First-principles data

ordered Hg0.8Cd0.2Se0.2Te0.8 in R3m, #160 ([11-20]–[0001] shear strain: +2.4%) was studied in PBEsol, where its energy relative to the unstrained cell equals 0.698 meV/atom and its shear stress equals 0.281 GPa.
Within HSE06, Ag2CdSnS2Se2 in C2, #5 is found to have a volume of 26.4 Å³/atom.